Computed values

DFT (PBE) run on orthorhombic Ir (Cmcm, #63) finished: length of lattice vector a = 2.747 Å, length of lattice vector b = 4.763 Å, unit-cell parameter c = 4.458 Å, crystallographic density Dx = 21.89 g/cm³, ⟨dNN⟩ = 2.735 Å, average bond length from Ir to its 12 closest atoms = 2.742 Å; vs measured: Ir (Fm-3m): density = 22.5 g/cm³ (given as specific gravity)
DFT (PBEsol) run on HfTiN (Pmn21) finished: length of lattice vector a = 3.120 Å, length of lattice vector b = 5.149 Å, unit-cell parameter c = 5.069 Å, crystallographic density Dx = 9.804 g/cm³, ⟨dNN⟩ = 2.123 Å, minimum distance between any two atoms = 2.082 Å
DFT (PBEsol) run on cubic Fe₉Co₇ (Pm-3m, #221) finished: length of lattice vector a = 5.600 Å
DFT (PBE) run on hexagonal Mg₃SeTe₂ (P6₃mc, #186), In substitutional on Mg (next to 1 Se and 3 Te), sublattice concentration 1/18 finished: length of lattice vector a = 4.501 Å, unit-cell parameter c = 22.05 Å, average distance from the dopant site to its 4 nearest neighbors = 2.929 Å, ΔV_atom/V_atom = 1.370 %
DFT (PBE) run on tetragonal HgZn₂Sn₃P₆ (P-4m2, #115), Nb substitutional on Sn (site 2 of 2), sublattice concentration 1/6 finished: length of lattice vector a = 4.089 Å, unit-cell parameter c = 17.22 Å, average distance from the dopant site to its 4 nearest neighbors = 2.425 Å, ΔV_atom/V_atom = -0.992 %
DFT (PBE) run on monoclinic InGaAlAs₃ (Cm, #8) finished: length of lattice vector a = 13.79 Å, length of lattice vector b = 4.159 Å, unit-cell parameter c = 5.889 Å, crystallographic density Dx = 4.743 g/cm³, ⟨dNN⟩ = 2.511 Å, angle β between the conventional lattice vectors a and c = 115.2 deg
r2SCAN meta-GGA run on trigonal Sn₂GeSi (P3m1, #156) finished: length of lattice vector a = 4.262 Å, unit-cell parameter c = 14.21 Å
r2SCAN meta-GGA run on Sn3Si7 (I-4m2), Al substituting for Sn (next to 4 Sn), 16.7% Al finished: length of lattice vector a = 3.988 Å, unit-cell parameter c = 29.56 Å, average distance from the dopant site to its 4 nearest neighbors = 2.632 Å, ΔV_atom/V_atom = -1.988 %
r2SCAN meta-GGA run on tetragonal RuCuAl₄ (I422, #97) finished: length of lattice vector a = 5.937 Å, unit-cell parameter c = 5.151 Å, crystallographic density Dx = 4.986 g/cm³, ⟨dNN⟩ = 2.538 Å, minimum distance between any two atoms = 2.538 Å
DFT (PBEsol) run on Hf2CO (R-3m) finished: length of lattice vector a = 3.230 Å, unit-cell parameter c = 15.90 Å
DFT (PBEsol) run on SnS₂, P substitutional on S in a sheet, sublattice concentration 1/24 finished: length of lattice vector a = 3.662 Å, vertical height h between the lowest and highest atoms = 2.953 Å, average distance from the dopant site to its 3 nearest neighbors = 2.563 Å, per-atom area change ΔA/A0 = 0.968 %
PBE+D3(BJ) run on trigonal ZrSnS₃Se (P3m1, #156), Sb substitutional on Sn, sublattice concentration 1/4 finished: length of lattice vector a = 3.686 Å, unit-cell parameter c = 11.78 Å, average distance from the dopant site to its 6 nearest neighbors = 2.640 Å, ΔV_atom/V_atom = 0.351 %
DFT (PBE) run on triclinic GaAl₇N₆P₂ (P1, #1) finished: length of lattice vector a = 3.322 Å, length of lattice vector b = 5.730 Å, unit-cell parameter c = 11.24 Å
DFT (PBEsol) run on CrF2 (P21/c), Sb substituting for Cr, under -1.2% of biaxial strain in the (100) plane, 1 in 12 finished: length of lattice vector a = 3.703 Å, length of lattice vector b = 4.617 Å, unit-cell parameter c = 5.445 Å, average distance from the dopant site to its 4 nearest neighbors = 2.239 Å, ΔV_atom/V_atom = 4.236 %
DFT (PBEsol) run on trigonal CdHgSSe (P3m1, #156) finished: length of lattice vector a = 4.238 Å, unit-cell parameter c = 6.914 Å, crystallographic density Dx = 6.548 g/cm³, ⟨dNN⟩ = 2.563 Å, average bond length from Se to its 4 closest atoms = 2.630 Å
DFT (PBE) run on orthorhombic Zr₄CN₃ (Cmmm, #65), O substitutional on N (site 2 of 2), sublattice concentration 1/12 finished: length of lattice vector a = 6.547 Å, length of lattice vector b = 9.258 Å, unit-cell parameter c = 3.267 Å, average distance from the dopant site to its 6 nearest neighbors = 2.384 Å, ΔV_atom/V_atom = 0.145 %
DFT (PBE) run on rhombohedral CoAg (R-3m, #166) finished: length of lattice vector a = 2.715 Å, unit-cell parameter c = 13.69 Å, crystallographic density Dx = 9.506 g/cm³, ⟨dNN⟩ = 2.715 Å, minimum distance between any two atoms = 2.715 Å
DFT (PBE) run on WGeSi (I4mm) finished: length of lattice vector a = 3.287 Å, unit-cell parameter c = 8.083 Å, crystallographic density Dx = 10.82 g/cm³, ⟨dNN⟩ = 2.649 Å, minimum distance between any two atoms = 2.647 Å
r2SCAN meta-GGA run on hexagonal TaNbC₂ (P-6m2, #187) finished: length of lattice vector a = 3.697 Å, unit-cell parameter c = 4.430 Å, crystallographic density Dx = 9.431 g/cm³, ⟨dNN⟩ = 2.135 Å, minimum distance between any two atoms = 2.135 Å
DFT (PBEsol) run on tetragonal Sr₂HfZrO₆ (I4/m, #87), La substitutional on Sr, sublattice concentration 1/6 finished: length of lattice vector a = 5.720 Å, unit-cell parameter c = 8.310 Å, average distance from the dopant site to its 8 nearest neighbors = 2.679 Å, ΔV_atom/V_atom = 0.024 %
r2SCAN meta-GGA run on tetragonal KCu₄S₃ (P4/mmm, #123), C substitutional on S (4-fold site), sublattice concentration 1/12 finished: length of lattice vector a = 3.841 Å, unit-cell parameter c = 9.290 Å, average distance from the dopant site to its 4 nearest neighbors = 1.898 Å, ΔV_atom/V_atom = -0.850 %
rev-vdW-DF2 run on tetragonal LiSbO₂ (P4mm, #99) finished: length of lattice vector a = 3.794 Å, unit-cell parameter c = 4.059 Å, crystallographic density Dx = 4.566 g/cm³, ⟨dNN⟩ = 1.997 Å, mean spacing of neighbouring layers = 4.059 Å
r²SCAN+rVV10 run on hexagonal NbWS₂Te₂ (P-6m2, #187) finished: length of lattice vector a = 3.330 Å, unit-cell parameter c = 13.75 Å
DFT (PBEsol) run on CdBe3SSe3 (R3m), N substituting for S, 1 in 4 finished: length of lattice vector a = 7.372 Å, unit-cell parameter c = 9.248 Å, average distance from the dopant site to its 3 nearest neighbors = 1.658 Å, ΔV_atom/V_atom = -3.265 %